Computed values

G0W0@ωB97X-D3(BJ)//ωB97X-D3(BJ) run on gaseous GeCl2(OiPr), name: dichloro(isopropoxo)germanium (remark: not checked against measurements) finished: ionization energy of occupied level 25, counted from the highest, degenerate levels grouped = 24.9 eV, ionization energy of occupied level 26, counted from the highest, degenerate levels grouped = 25.5 eV, ionization energy of occupied level 27, counted from the highest, degenerate levels grouped = 31.1 eV